r2SCAN predicts that ZnO in the P63mc structure containing 5.9×10²⁰ tantalum impurities per cubic centimeter on 1.39% of the zinc lattice positions (periodic array of neutral dopants, at the undoped r2SCAN lattice, site symmetry 3m) (remark: not checked against measurements; another form is close in energy, and other methods may prefer it) has a spin-orbit correction to the Fermi energy measured from the conduction band minimum of the undoped host with rigid bands at the same electron density of 0.000 eV.
r2SCAN predicts that InSb (F-43m) with Se on 6.25% of the Sb sites (9.0×10²⁰ cm⁻³) (periodic array of neutral dopants, at the undoped r2SCAN+rVV10 lattice) (remark: not checked against measurements) has a spin-orbit correction to the Fermi energy measured from the conduction band minimum of the undoped host with rigid bands at the same electron density of -0.127 eV.
r2SCAN gives cubic SrTiO3:Y (Pm-3m) with Y_Sr on 3.7% of Sr sites, 6.2×10²⁰ cm⁻³ (periodic array of neutral dopants, at the undoped r2SCAN lattice) (remark: not checked against measurements; forms that distort the whole host were lower) a spin-orbit correction to the Fermi energy measured from the conduction band minimum of the undoped host with rigid bands at the same electron density of 0.009 eV.
r2SCAN gives ZnSe (F-43m) with Al on 1.56% of the Zn sites (3.4×10²⁰ cm⁻³) (periodic array of neutral dopants, at the undoped r2SCAN lattice) (remark: not checked against measurements) a spin-orbit correction to the Fermi energy measured from the conduction band minimum of the undoped host with rigid bands at the same electron density of 0.003 eV.
r2SCAN gives α-Ga2O3 (R-3c) doped with Nb on 3.12% of the Ga sites (1.3×10²¹ cm⁻³) (periodic array of neutral dopants, at the undoped r2SCAN lattice) (remark: not checked against measurements; dopant states pin the Fermi level, so the carrier count is an estimate) a spin-orbit correction to the Fermi energy measured from the conduction band minimum of the undoped host with rigid bands at the same electron density of 0.000 eV.
r2SCAN predicts that CdTe (space group F-43m) doped with 9.0×10²⁰ cm⁻³ Sb occupying 6.25% of the Te sublattice (periodic array of neutral dopants, at the undoped r2SCAN+rVV10 lattice) (remark: not checked against measurements) has a change in the hole Fermi energy due to spin-orbit coupling (measured down from the valence band edge, rigid-band undoped host, same hole count) of 0.146 eV.
r2SCAN predicts that CdTe (F-43m) with I on 1.56% of the Te sites (2.3×10²⁰ cm⁻³) (periodic array of neutral dopants, at the undoped r2SCAN+rVV10 lattice) (remark: not checked against measurements) has a spin-orbit correction to the Fermi energy measured from the conduction band minimum of the undoped host with rigid bands at the same electron density of 0.012 eV.
r2SCAN gives AlSb (space group F-43m) doped with 5.4×10²⁰ cm⁻³ C occupying 3.12% of the Sb sublattice (periodic array of neutral dopants, at the undoped r2SCAN+rVV10 lattice) (remark: not checked against measurements) a change in the hole Fermi energy due to spin-orbit coupling (measured down from the valence band edge, rigid-band undoped host, same hole count) of 0.132 eV.
r2SCAN predicts that GaAs:Hg (F-43m, [Hg] = 1.4×10²¹ cm⁻³, 6.25% of the Ga sublattice) (periodic array of neutral dopants, at the undoped r2SCAN lattice) (remark: not checked against measurements) has a change in the hole Fermi energy due to spin-orbit coupling (measured down from the valence band edge, rigid-band undoped host, same hole count) of 0.102 eV.
r2SCAN predicts that InAs (space group F-43m) doped with 2.8×10²⁰ cm⁻³ Hg occupying 1.56% of the In sublattice (periodic array of neutral dopants, at the undoped r2SCAN+rVV10 lattice) (remark: not checked against measurements) has a change in the hole Fermi energy due to spin-orbit coupling (measured down from the valence band edge, rigid-band undoped host, same hole count) of 0.083 eV.
r2SCAN predicts that ZnTe (F-43m) with Br on 1.56% of the Te sites (2.8×10²⁰ cm⁻³) (periodic array of neutral dopants, at the undoped r2SCAN+rVV10 lattice) (remark: not checked against measurements) has a spin-orbit correction to the Fermi energy measured from the conduction band minimum of the undoped host with rigid bands at the same electron density of -0.003 eV.
r2SCAN gives AlAs (space group F-43m) doped with 6.8×10²⁰ cm⁻³ Te occupying 3.12% of the As sublattice (periodic array of neutral dopants, at the undoped r2SCAN lattice) (remark: not checked against measurements) a spin-orbit correction to the Fermi energy measured from the conduction band minimum of the undoped host with rigid bands at the same electron density of 0.000 eV.
r2SCAN gives α-Ga2O3 (R-3c) doped with Ge on 6.25% of the Ga sites (2.6×10²¹ cm⁻³) (periodic array of neutral dopants, at the undoped r2SCAN lattice) (remark: not checked against measurements) a spin-orbit correction to the Fermi energy measured from the conduction band minimum of the undoped host with rigid bands at the same electron density of 0.000 eV.
r2SCAN predicts that Mg-doped GaAlAs2 (P-4m2, 1.4×10²¹ cm⁻³, 12.5% of Al sites substituted) (ordered alloy, periodic array of neutral dopants, at the undoped r2SCAN lattice) (remark: not checked against measurements) has a change in the hole Fermi energy due to spin-orbit coupling (measured down from the valence band edge, rigid-band undoped host, same hole count) of 0.094 eV.
r2SCAN predicts that GaAs (space group F-43m) doped with 6.9×10²⁰ cm⁻³ Hf occupying 3.12% of the Ga sublattice (periodic array of neutral dopants, at the undoped r2SCAN lattice) (remark: not checked against measurements; dopant states pin the Fermi level, so the carrier count is an estimate) has a spin-orbit correction to the Fermi energy measured from the conduction band minimum of the undoped host with rigid bands at the same electron density of 0.004 eV.
r2SCAN predicts that CdSe:Cl (wurtzite, P6₃mc) with Cl replacing 1.39% of the Se atoms (2.4×10²⁰ cm⁻³) (periodic array of neutral dopants, at the undoped r2SCAN+rVV10 lattice) (remark: not checked against measurements) has a spin-orbit correction to the Fermi energy measured from the conduction band minimum of the undoped host with rigid bands at the same electron density of 0.003 eV.